We ran r2SCAN+rVV10 on LuAl2 [P6/mmm] (element: Al) and found that its principal EFG component V$_{zz}$ at Al is 1.78 10²¹ V/m², its asymmetry parameter of the electric field gradient at the aluminum site is 0.00, its ²⁷Al QCC is 6.30 MHz and its ²⁷Al NQR frequency (±3/2 ↔ ±5/2) is 1.89 MHz.